NiZn2O4 in Imma, No. 74, cadmium dopant on a zinc site (6-fold site), sublattice concentration 1/8 / DFT-LDA / N(E) within ~0.4 eV of E_F: 0.402 states/eV per atom / net magnetic moment of the simulation cell (spin only): 0.000 μ_B / maximum spin magnetic moment on a single atom: 0.000 μ_B
Ta3NbNi16Al4 in P-43m, No. 215 / PET-OMat-S (machine-learned potential) (remark: doubtful: the cell and its end members may not have kept one structure) / energy relative to the composition-weighted average of NbNi4Al and TaNi4Al in their F-43m forms: -0.187 meV/atom
BaRh6Si4 in P-6m2, No. 187, germanium dopant on a silicon site (9-fold site), sublattice concentration 1/12 / r2SCAN meta-GGA / unit-cell edge length a: 7.109 Å / unit-cell edge length c: 3.819 Å / average distance from the impurity site to the 9 nearest atoms: 2.520 Å / relative change in volume per atom: 0.641 %
Sc4Pd2AuIn in R-3m, No. 166 / MACE-MPA-0 (machine-learned potential) / G_VRH: 30.07 GPa / Hill Young's modulus E_H: 80.07 GPa / elastic stiffness coefficient c11: 131.3 GPa / elastic stiffness coefficient c12: 62.92 GPa / elastic stiffness coefficient c13: 50.77 GPa / elastic stiffness coefficient c33: 122.1 GPa
(110)-oriented Ta9Nb2 surface in C2/m, No. 12, 8.9 Å thick / r²SCAN+SOC / vacuum work function: 4.13 eV
Nb3Se4 in P6_3/m, No. 176 / r²SCAN+D3(BJ) / N(E) within ~0.4 eV of E_F: 0.397 states/eV per atom
Ca2ScMoO6 in C2/m / DFT (PBEsol) / unit-cell edge length a: 9.483 Å / length of lattice vector b: 5.558 Å / unit-cell edge length c: 5.535 Å / lattice angle β of the conventional cell: 125.1 degrees
Cs4CrS4 in I-42m, No. 121 / HSE06 hybrid DFT / maximum spin magnetic moment on a single atom: 2.205 μ_B
Hf5Ir3 in P6_3/mcm, No. 193 / r2SCAN meta-GGA / N(E) within ~0.4 eV of E_F: 0.823 states/eV per atom
Sc3BC3 in P4/mmm / DFT (PBEsol) / atomic volume: 12.0 A^3/atom
TlAsTe2 in R3m, neutral As-on-Te antisite (site 2 of 2), 28-atom cell, from the pure elements / TM (remark: doubtful: it includes the strain energy of another functional's geometry) / energy of formation: 0.81 eV
(010)-oriented Sr2PdCuAs4 surface in Amm2, No. 38, 11.0 Å thick / r2SCAN meta-GGA / E_surf: 0.87 J/m^2
Ga4Al4P7As in Cm, No. 8, silicon dopant on a phosphorus site (site 6 of 7), sublattice concentration 1/21 / DFT (PBEsol) / ΔE_sub: 2.37 eV
PbSn2SSe2 in I4/mmm / PET-OMat-S (machine-learned potential) / G_VRH: 20.89 GPa / Hill Young's modulus E_H: 54.65 GPa / elastic stiffness coefficient c11: 77.00 GPa / elastic stiffness coefficient c12: 51.82 GPa / elastic stiffness coefficient c13: 12.98 GPa / elastic stiffness coefficient c33: 117.4 GPa
(10-10)-oriented AuCu2Sn3 surface in P-3m1, No. 164, 7.3 Å thick / DFT (PBEsol) / N(E) within ~0.2 eV of E_F: 0.553 states/eV per atom
NbNi3 in Fmmm, No. 69 / r2SCAN meta-GGA / unit-cell edge length a: 5.097 Å / length of lattice vector b: 5.096 Å / unit-cell edge length c: 7.423 Å / D_calc: 9.267 g/cc / ⟨d_NN⟩: 2.548 Å / average nearest-neighbor distance around Nb (CN = 12): 2.574 Å